Simulation summary

single Co adatom on Al(111) with Ru in a quarter of its top layer
functional: r²SCAN+rVV10
remark: this method missed its lab check on metal adatoms; a lower site may have been missed; the adatom is metastable, as it's lower once it enters or rearranges the surface; functionals disagree on its spin; the added element's arrangement is assumed
E_b of the adatom relative to the free atom (negative = bound): -2.950 eV